* Cu7Na11O12 [Cm, monoclinic]: r2SCAN+U density 4.11 g/cm³, energy above competing phases 29 meV/atom
* BLaMn [P4/nmm, tetragonal]: r2SCAN+rVV10 density 5.87 g/cm³, energy above competing phases 89 meV/atom, cohesive energy 4.89 eV/atom, states at Fermi level 0.65 per eV per atom
* AsCuF7Sr [P-1, triclinic]: r2SCAN density 4.15 g/cm³, cohesive energy 4.17 eV/atom
* FeN6Ta3 [P-1, triclinic]: r2SCAN density 9.16 g/cm³, energy above competing phases 60 meV/atom, cohesive energy 6.72 eV/atom
* NiSe6SnY2 [P-31m, trigonal]: r2SCAN+rVV10 density 4.75 g/cm³, energy above competing phases 213 meV/atom, cohesive energy 4.42 eV/atom, states at Fermi level 0.10 per eV per atom
* Cr8O16Rb [P4/n, tetragonal]: r2SCAN density 4.49 g/cm³, energy above competing phases 11 meV/atom, cohesive energy 5.18 eV/atom, states at Fermi level 0.15 per eV per atom
* Cu2IBr [C2/m]: r2SCAN density 4.83 g/cm³, energy above competing phases 11 meV/atom, cohesive energy 2.88 eV/atom
* Ir2O7Ru [C2221, orthorhombic]: r2SCAN+rVV10 density 9.50 g/cm³, energy above competing phases 23 meV/atom, cohesive energy 5.14 eV/atom, states at Fermi level 0.52 per eV per atom
* CaCuMnSe4Zn [P4/nmm, tetragonal]: r2SCAN density 5.06 g/cm³, energy above competing phases 200 meV/atom, cohesive energy 3.48 eV/atom, states at Fermi level 0.19 per eV per atom
* Zn5CN2 [P2221]: r2SCAN+rVV10 density 5.61 g/cm³, energy above competing phases 56 meV/atom, cohesive energy 3.24 eV/atom, states at Fermi level 0.14 per eV per atom
* AsC3Sc5 [Cmcm, orthorhombic]: r2SCAN density 4.00 g/cm³, energy above competing phases 13 meV/atom, cohesive energy 5.95 eV/atom, states at Fermi level 0.16 per eV per atom
* CrIr2 [I4/mmm]: r2SCAN density 17.53 g/cm³, cohesive energy 6.09 eV/atom, states at Fermi level 0.847 per eV per atom
* N5ScW2 [P-1, triclinic]: r2SCAN density 7.42 g/cm³, energy above competing phases -15 meV/atom, cohesive energy 6.40 eV/atom
* Ag2O4ScY [P21/m, monoclinic]: r2SCAN density 5.68 g/cm³, energy above competing phases 19 meV/atom, cohesive energy 5.63 eV/atom
* AgBi2Te4 [P-3m1, trigonal]: r2SCAN+rVV10 density 7.78 g/cm³, energy above competing phases 145 meV/atom, cohesive energy 2.67 eV/atom, states at Fermi level 0.74 per eV per atom
* Fr2SrCdAt6 [P-3m1]: r2SCAN+rVV10 density 6.54 g/cm³, energy above competing phases 12 meV/atom